Formula, Symmetry, System, Functional, Remark, Result, measured
Li8 O6 Ti1, P6_3cm, "neutral fluorine interstitial, simulation box of 30 atoms", DFT-PBE, -, cell spin magnetic moment 1 Bohr magnetons; largest local spin magnetic moment μ_spin 0.315 Bohr magnetons, -
Na2ZnGeO4, C2221, -, PBEsol+D3, doubtful: it includes the strain energy of another functional's geometry, formation enthalpy -1.79 eV atom⁻¹, -
1T-PtSe2, -, "substitutional tellurium impurity at the selenium site, 1 in every 18 substituted", r2SCAN+SOC, -, density of states N(E) averaged over approximately EF ± 0.4 eV 0.228 states/eV per atom, -
Ge2 Si6 Ti5 W3, Pmm2, "substitutional arsenic impurity at the silicon site (next to 2 Ge, 4 Si, 3 Ti and 3 W), with 16.7% arsenic", DFT (LDA), -, density of states N(E) averaged over approximately EF ± 0.4 eV 0.535 states/eV per atom, -
Au3 Ba1 Ga2, P-3m1, -, PET-OMAD-S (machine-learned potential), -, cell volume per atom 21.7 Å³/atom, -
Mo1 Si4 W1, Cmmm, -, DFT-PBEsol, -, K0 226 GPa, -
Al1 In1 O3, R32, "neutral hydrogen interstitial, 40-atom cell, chemical potentials of the pure elements", PET-OMAD-S (machine-learned potential), -, defect formation energy 0.84 eV, -
La1 Rh1 Si3, I4mm, "substitutional palladium impurity at the rhodium site, with 20% palladium", DFT-PBEsol, -, density of states N(E) averaged over approximately EF ± 0.4 eV 0.338 states/eV per atom, -
Sc3AlN4, Pm-3m, "neutral N vacancy (next to 6 Sc), 32-atom cell, from the pure elements", DFT-PBE, -, defect formation energy 3.79 eV, -
B11 TiAu, -, "neutral missing gold atom, gold-rich, 32 atoms/cell", DFT-PBE, -, defect formation energy 1.87 eV, -
As1 Ca1 Li1, P-62m, -, DFT-PBE, -, formation enthalpy -1.06 eV atom⁻¹, -
CdI2-type HfSe2, -, "two-dimensional structure, 2-layer", PBE+D3(BJ), -, computed band-gap energy 0.43 eV, HfSe2 (P-3m1): band gap 1.13 eV (n-type)
As1 Mg2 Na2 Sb1, Pmma, "(1 1 0) surface, thickness t = 9.0 Å", DFT (LDA), -, ionization potential (IP) 4.25 eV, -
I1 In1, Cmcm, "(0 0 1) surface, thickness t = 9.4 Å", DFT-PBE, -, ionization potential (IP) 5.24 eV, -
Ge7 Si1, P3m1, "neutral silicon on the germanium site (site 7 of 7), germanium-rich, 32 atoms/cell", DFT-PBEsol, -, defect formation energy -0.16 eV, -
Au2 C1 Na4 Se1, Amm2, "substitutional tellurium impurity at the selenium site, 1 in every 4 substituted", DFT (LDA), doubtful: it includes the strain energy of another functional's geometry, energy of substitution 0.64 eV, -
Be2GaTi3, P-3m1, "neutral Be-on-Ti antisite (next to 6 Be, 2 Ga and 6 Ti), 36-atom cell", DFT (r2SCAN), -, average nearest-neighbor outward relaxation at the defect site -0.117 angstrom; max. displacement of host atoms 0.300 angstrom, -
Cd1 Hg1 S2, R3m, "(11-20) surface, thickness t = 4.2 Å", hybrid DFT (HSE06), -, computed minimum direct energy gap 2.525 eV, -
Al1 Co4 Fe2 In1, R-3m, "substitutional chromium impurity at the iron site, with 12.5% chromium", DFT-PBEsol, -, a-axis length 4.062 angstrom; length of lattice vector c 20.08 angstrom; average bond length at the dopant site (14 nearest neighbors) 2.661 angstrom; change in average atomic volume 0.036 %, -
Ca1 O8 Pt6 Sr1, Pm-3, -, DFT (LDA), -, density of states N(E) averaged over approximately EF ± 0.4 eV 0.221 states/eV per atom, -
Hf1 S4 Zr1, C2/m, "two-dimensional structure, 1 layer thick", PBE0@PBE, -, electron affinity (EA) 4.55 eV, -
GeSi5, P3m1, "neutral Ge vacancy (site 2 of 2), 48-atom cell", DFT-PBE, doubtful, cell spin magnetic moment 0.222 Bohr magnetons; largest local spin magnetic moment μ_spin 0.026 Bohr magnetons, -
Ba2 Sn1, Pnma, "(0 1 0) surface, thickness t = 8.3 Å", DFT-PBEsol, -, specific surface energy 0.55 J m⁻², -
wurtzite GaN, P63mc, "neutral O interstitial, 36-atom cell", DFT-PBEsol, -, computed largest spacing between adjacent energy levels near the Fermi level 1.742 eV; computed gap between the highest occupied and lowest unoccupied levels 1.742 eV, undoped GaN (P63mc): band gap 3.44 eV (direct)
Mo6 W1, C2/m, "(1 1 0) surface, thickness t = 12.9 Å", EAM (force field), -, specific surface energy 2.43 J m⁻², -
Mg1 O6 Sn1 Sr1 Zr1, I-4, -, MACE-MPA-0 (machine-learned potential), doubtful: the cell and its end members may not have kept one structure, enthalpy of mixing ΔH_mix from the I4/m end members Sr2SnZrO6 and Mg2SnZrO6 -23.54 meV per atom, -
Al1 As5 Ga1 In3, R3m, "(11-20) surface, thickness t = 8.4 Å", TPSS, -, ionization potential (IP) 5.03 eV, -
AlIn2Ga2Sb5, P1, -, SevenNet-l3i5 (machine-learned potential), -, "speed of sound (longitudinal, polycrystalline) 3.309 km s⁻¹; transverse sound velocity vt of the polycrystalline aggregate 1.750 km s⁻¹; Debye temperature from elastic wave velocities 182.7 K", -
Ge1 O4 Si1, C2, -, DFT-PBE, -, formation enthalpy -2.21 eV atom⁻¹, -
In2AlGaTe4, P3m1, -, PET-OMat-S+D3(BJ) (machine-learned potential), -, formation enthalpy -0.29 eV atom⁻¹, -
Co1 Fe4, I4/mmm, "(0 0 1) surface, thickness t = 14.1 Å", DFT (LDA), -, computed band-gap energy 0.00 eV, -
PbSiGe2, Pmm2, -, DFT-PBE, -, a-axis length 4.206 angstrom; unit-cell edge length b 4.246 angstrom; length of lattice vector c 6.090 angstrom, -